Calculated properties

Q: What does HSE06+D3(BJ) give for near-interface V_O, amorphous HfO2 on 1L WSe2 (3.5 Å into the amorphous HfO2 from interface 2, at a site bonded to 4 Hf) (remark: one site in one model; one charge is only metastable; a lower structure may be missing; this method missed its lab check)?
A: The transition level above valence band of monolayer WSe2 (+2/0) is 2.02 eV, the transition level below conduction band of monolayer WSe2 (+2/0) is -0.28 eV, the transition level above valence band of amorphous HfO2 (+2/0) is 4.32 eV and the transition level below conduction band of amorphous HfO2 (+2/0) is 1.23 eV.